With PBEsol on HSE06 geometries, we obtain for the V_O-V_O associate in ferroelectric orthorhombic hafnium dioxide (charge -1, spin 1/2, on the O site with 4 Hf at a mean 2.18 Å and the O site with 4 Hf at a mean 2.18 Å, about C1 symmetry, nucleus: Hf with 6 O at 2.06 to 2.22 Å, 3.4 Å from the atom with the most spin) (remark: hardly checked against measurements for such a metal; this charge is never the stable one; the electron may be partly the host's own; the orbital term is left out, and may be large; the isotropic part lacks core polarization) an A_iso(¹⁷⁷Hf) of -7.48 MHz and a dipolar ¹⁷⁷Hf hyperfine coupling constant T (A∥ = a_iso + 2T) of 1.40 MHz.